crystal; space group; functional; result; lab value
tetragonal ordered AgI0.5Br0.5; #141; r2SCAN+rVV10; "ρ 6.81 g/cc; energy relative to the most stable decomposition products 8 meV/atom; atomisation energy per atom 2.66 eV/atom"; -
UTiO5; C2/c; r2SCAN+rVV10; "ρ 6.74 g/cc; energy relative to the most stable decomposition products -16 meV/atom; atomisation energy per atom 6.91 eV/atom"; -
cubic KCl3; #205; r2SCAN+rVV10; "ρ 2.15 g/cc; energy relative to the most stable decomposition products 15 meV/atom; atomisation energy per atom 2.48 eV/atom"; -
trigonal BiCuTe2; #164; r2SCAN+rVV10; "ρ 7.58 g/cc; energy relative to the most stable decomposition products 44 meV/atom; atomisation energy per atom 3.07 eV/atom"; -
alpha-MoSi2; I4/mmm; DFT-r2SCAN; "ρ 6.30 g/cc; energy relative to the most stable decomposition products -149 meV/atom; atomisation energy per atom 5.46 eV/atom; N(EF) 0.07 per eV per atom"; density 6.25 g/cm³ (tetragonal)
InCl; Cmcm; r2SCAN+rVV10; "ρ 4.31 g/cc; energy relative to the most stable decomposition products 20 meV/atom; atomisation energy per atom 2.97 eV/atom"; "InCl (P213): cohesive energy 2.95 eV per atom; InCl (cubic, P213): density 4.19 g/cm³ (298 K)"
PrCuSi; P63/mmc; DFT-r2SCAN; "ρ 6.21 g/cc; energy relative to the most stable decomposition products -38 meV/atom; N(EF) 0.41 per eV per atom"; -
Ba3Rh4Pb4; I4/mmm; DFT-PBE; "ρ 8.69 g/cc; energy relative to the most stable decomposition products 31 meV/atom; atomisation energy per atom 3.99 eV/atom; N(EF) 0.63 per eV per atom"; -